Computed values

With r²SCAN, we obtain for the orthorhombic KPO2F2 (001) surface (Pnma, no. 62) (terminated by 2 F, with K beneath, from the bulk band edges) an electron affinity (EA) of 1.27 eV. Calculations on the (11-1) face of niocalite (Ca7NbSi4O17F) (terminated by a half-occupied layer of O, with Ca beneath, from the bulk band edges) with HSE06 yield an electron affinity (EA) of 1.45 eV.